Computed values

* Ir (Fm-3m), brittle cleavage along a (111) sheet of Y solutes occupying Ir lattice sites, Γ_Y = 3.91 nm⁻² (1 per 4 primitive 2D cells), cell charge q = 0, cleaved between atomic planes spaced by 2.22 Å: PBEsol on rescaled r2SCAN geometries (remark: not checked against measurements) change in rigid work of separation per Y atom relative to the pure crystal -0.65 eV, maximum traction under rigid separation (estimated at the r2SCAN peak-traction opening) 38.6 GPa, relative change in maximum cleavage stress with respect to the pristine crystal, estimated at the separation where the r²SCAN traction peaks -13.7 %